Calculated properties

formula & space group & theory & high-frequency dielectric constant ε$_∞$ (r2SCAN) & expt. \\
\hline
orthorhombic Cs$_2$GeI$_2$Cl$_2$ & Fmm2, No. 42 & r²SCAN & 3.63 & - \\
orthorhombic SrNb$_2$Se$_4$ & Pmn2$_1$, No. 31 & r²SCAN & 12.02 & - \\
Ba4ZrB9N9F12 & C2 & r²SCAN & 2.88 & - \\
rhombohedral LiLuS$_2$ & R$\bar{3}$m, No. 166 & r²SCAN & 5.41 & - \\
BaZr(BO3)2 & R-3 & r²SCAN & 3.27 & - \\
cubic Cs$_2$GeF$_6$ & Fm$\bar{3}$m, No. 225 & r²SCAN & 1.96 & - \\
triclinic CaHgB$_4$O$_8$ & P$\bar{1}$, No. 2 & r²SCAN & 2.84 & - \\
monoclinic LiYI$_4$ & P2/m, No. 10 & r²SCAN & 4.03 & - \\
K3SbS4 & Cmc21 & r²SCAN & 3.71 & - \\
CsAg2PS4 & C2/c & r²SCAN & 5.04 & - \\
Tl3TaO4 & P63 & r²SCAN & 4.93 & - \\
hexagonal BI$_3$ & P6$_3$/m, No. 176 & r²SCAN & 3.72 & - \\
rhombohedral TlBe$_2$(BO$_3$)F$_2$ & R32, No. 155 & r²SCAN & 2.67 & - \\
tetragonal NaLaS$_2$ & I4$_1$/amd, No. 141 & r²SCAN & 4.96 & - \\
monoclinic AgC$_2$O$_2$ & C2/m, No. 12 & r²SCAN & 4.25 & - \\
cubic Ba$_2$HfZrO$_6$ & Fm$\bar{3}$m, No. 225 & r²SCAN & 4.41 & - \\
orthorhombic NaAuSe & Pnma, No. 62 & r²SCAN & 5.98 & - \\
RbAuSe & Cmcm & r²SCAN & 4.58 & - \\
rhombohedral KYO$_2$ & R$\bar{3}$m, No. 166 & r²SCAN & 3.34 & - \\
NaLi2Sb & Fm-3m & r²SCAN & 7.73 & - \\
rhombohedral Ba$_4$BN$_3$H$_2$ & R$\bar{3}$m, No. 166 & r²SCAN & 4.64 & - \\
TlF & Pbcm & r²SCAN & 4.45 & - \\
Cs2LiTaS4 & Fddd & r²SCAN & 3.27 & - \\
tetragonal RbNaTe & P4/nmm, No. 129 & r²SCAN & 3.85 & - \\
Na4OI2 & I4/mmm & r²SCAN & 3.21 & - \\
tetragonal CsHICl & P4/mbm, No. 127 & r²SCAN & 2.91 & - \\
tetragonal Ac$_2$ThO$_4$Te & P4/mmm, No. 123 & r²SCAN & 5.37 & - \\
CsSb2F7 & C2 & r²SCAN & 2.55 & - \\
KSbS2 & C2/c & r²SCAN & 5.32 & - \\
rock-salt SrO & - & r²SCAN & 3.52 & electronic permittivity 3.3 (from n squared) \\
β-Tl$_2$TeO$_3$ & - & r²SCAN & 5.50 & - \\
orthorhombic Cs$_2$MgSiO$_4$ & Cmc2$_1$, No. 36 & r²SCAN & 2.73 & - \\